Computed values

formula, system, functional, remark, uncorrected oxygen incorporation energy at the stoichiometric interface with respect to O₂ at 0 K [eV per O added]
a shorted capacitor of polar (Pca21) Hf0.5Zr0.5O2 (001) between N-ended TiN(111) electrodes, "8 cation planes thick, ordered alloy, rock-salt TiN strained to fit the film, abrupt single-domain model, polarization counted from cubic fluorite, with 1 O added for each outermost cation at its top interface, polarized toward the top interface", RPBE on r2SCAN+rVV10 geometries, not checked against measurements; an electrode reconstructed; an electrode reconstructed in the reference capacitor; includes any change in the interface's reconstruction, -2.82